{"formula": "rock-salt calcium sulfide", "sg": "Fm-3m", "case": "ion: Bi3+", "xc": "r2SCAN with spin-orbit coupling, ΔSCF scaled to measurement", "energy of Bi³⁺'s A band in absorption [eV]": 3.08}